MACE-MPA-0 (machine-learned potential) predicts that a ZrSiN₂O(010) slab (space group No. 9) (8.6 Å film) has a surface energy of 1.27 J/m2. PET-MAD-S 1.6 (machine-learned potential) gives a TiZrHfN₃(010) slab (space group No. 44) (4.4 Å film) a surface energy of 1.51 J/m2. vdW-DF-C09 predicts that a CuNi(100) slab (space group No. 12) (8.1 Å film) (remark: doubtful: it includes the strain energy of another functional's geometry) has a surface energy of 2.43 J/m2. PET-MAD-S 1.6 (machine-learned potential) predicts that an Ag₂GeS₃(100) slab (space group No. 36) (5.8 Å film) has a surface energy of 0.20 J/m2. r2SCAN gives the (101) surface of phi-AgIn2 (space group I4/mcm) (8.9 Å film) a surface energy of 0.51 J/m2. PBEsol predicts that a 6R-CaGe₂(112̄0) slab (4.0 Å film) has a surface energy of 0.80 J/m2. PW91 predicts that a ZrSi2-type HfSi₂(110) slab (7.1 Å film) (remark: doubtful: it includes the strain energy of another functional's geometry) has a surface energy of 1.91 J/m2. SevenNet-0 (machine-learned potential) predicts that a wurtzite AlN(101̄0) slab (8.1 Å film) has a surface energy of 2.06 J/m2. PBE predicts that the (010) surface of LaYO3 (space group P21/m) (3.8 Å film) has a surface energy of 0.86 J/m2. PBE predicts that a Ru₂GeSi(001) slab (space group No. 4) (14.5 Å film) has a surface energy of 2.10 J/m2. PBEsol predicts that the (100) surface of ε-Ag3Sn (space group Pmmn) (9.8 Å film) (remark: doubtful: it includes the strain energy of another functional's geometry) has a surface energy of 0.80 J/m2. r2SCAN+D3(BJ)-ATM predicts that an AlAu₂Mg(101̄0) slab (space group No. 194) (11.5 Å film) (remark: doubtful: it includes the strain energy of another functional's geometry) has a surface energy of 1.61 J/m2. PET-OMat-S (machine-learned potential) predicts that a NiPdGeSi(100) slab (space group No. 31) (8.4 Å film) has a surface energy of 1.21 J/m2. PBEsol predicts that a β-Sn₃N₄(0001) slab (8.6 Å film) has a surface energy of 1.72 J/m2. PET-MAD-S 1.6 (machine-learned potential) predicts that an alpha-Bi(0001) slab (11.5 Å film) has a surface energy of 0.16 J/m2. Measurements on Bi (phase not stated) find a mean surface energy of 0.55 J/m² (523 K). PET-OMAD-S (machine-learned potential) predicts that the (100) surface of PtPdSi (space group I-4m2) (4.0 Å film) (remark: doubtful) has a surface energy of 1.60 J/m2.